DFT results

When Ca replacing Rb in RbBr (rubidium bromide) in Immm, orthorhombic ((110)-oriented, in-plane biaxial strain of +3%, 1 of 16 sites doped) is calculated with HSEsol, the calculated widest gap near the Fermi level is 4.688 eV, the calculated gap between filled and empty levels is 0.000 eV, the net spin moment of the cell is 0.968 μB and the largest spin moment on one atom is 0.017 μB. When undoped RbBr (rocksalt, Fm-3m) is measured, the band gap is 7.4 eV.
We ran MACE-MPA-0 (machine-learned potential) on a ZnIn₂(101) slab in I4/mcm, tetragonal (film thickness 10.5 Å) and found that its surface energy is 0.4 J/m2.
We ran GGA-PBE on Ti replacing Sc in La₃ScGe₃ in P6̄m2, hexagonal (substitution level 1/4) and found that its substitution energy is 0.7 eV.
When a sheet of 2H-WSSe in P63mc (2 layers) is calculated with r2SCAN+D3(BJ), the mean electron effective mass is 0.33 m_e.
We ran GGA-PBE on ordered Ba₀.₅Ca₀.₅PbTi₂O₆ in Amm2, orthorhombic (remark: doubtful) and found that its hole mass (harmonic mean over directions) is 1.467 m_e.
We ran HSE on a neutral P vacancy (site 3 of 3) in Al4P3As in Cm (32-atom cell) and found that its calculated widest gap near the Fermi level is 1.518 eV and its calculated gap between filled and empty levels is 0.000 eV.
When NbWSi₄ in C2/m, monoclinic is calculated with SevenNet-l3i5 (machine-learned potential), the volume is 14 Å³/atom.
We ran GGA-PBE on Ga substituting for In (6-fold site) in Ni2In3 in P-3m1 (1 in 18) and found that its lattice constant a is 4.399 Å, its lattice constant c is 5.383 Å, its mean distance from the doped site to its 6 nearest neighbours is 2.529 Å and its change in volume per atom is -1.270 %.
We ran r²SCAN on Ge replacing Bi in K₂AgBi in Cmcm, orthorhombic (doped with 25% germanium) and found that its net spin moment of the cell is 1 μB and its largest spin moment on one atom is 0.134 μB.
When a neutral Mo vacancy (site 2 of 3) in PtMo3Se8 in Pmm2 (24-atom cell) is calculated with rev-vdW-DF2, the density of states within about 0.4 eV of the Fermi level is 0.316 states/eV per atom.
When Pb₆SeS₅ in C2/m, monoclinic is calculated with GGA-PBE, the bulk modulus is 52 GPa.
We ran GGA-PBE on a neutral Mo-on-Nb antisite in NbMoAl₁₀ in R3̄, rhombohedral (48-atom simulation cell) and found that its mean outward shift of the defect site's first shell of neighbours is -0.018 Å and its largest shift of a host atom is 0.023 Å.